Simulation summary

r2SCAN gives TiN (Fm-3m) (in tension along [111], other stresses relaxed) (remark: past the first instability in r2SCAN) a true stress at 32.5% tensile strain of 104.3 GPa, a true stress at 35% tensile strain of 107.5 GPa, a true stress at 37.5% tensile strain of 109.8 GPa, a true stress at 40% tensile strain of 111.5 GPa, a true stress at 42.5% tensile strain of 112.3 GPa and a true stress at 45% tensile strain of 111.6 GPa.
PBEsol predicts that magnesium oxide (Fm-3m, no. 225) (under [110] uniaxial tensile stress) has a true stress at 1% tensile strain of 3.02 GPa, a true stress at 2.5% tensile strain of 7.17 GPa, a true stress at 5% tensile strain of 13.2 GPa, a true stress at 7.5% tensile strain of 18.2 GPa, a true stress at 10% tensile strain of 22.2 GPa and a true stress at 12.5% tensile strain of 25.5 GPa.
r2SCAN predicts that cobalt disilicide (Fm-3m, no. 225) (CaF2-type, uniaxial tensile stress along [111] superimposed on a fixed hydrostatic pressure of 8 GPa, other stresses relaxed, stress and strain measured from the pressurized state) (remark: the structure may change to another form before the highest stress; past the first instability in r2SCAN) has a true stress at 25% tensile strain of 39.4 GPa, a true stress at 27.5% tensile strain of 41.5 GPa, a true stress at 30% tensile strain of 43.0 GPa, a true stress at 32.5% tensile strain of 43.5 GPa and a true stress at 35% tensile strain of 42.5 GPa.
r2SCAN gives carbon (Fd-3m, no. 227) (uniaxial deformation normal to the (111) planes, Poisson effect suppressed) a true stress at 13.5% tensile strain of 85.8 GPa, a true stress at 14.2% tensile strain of 84.7 GPa and a true stress at 15% tensile strain of 78.4 GPa.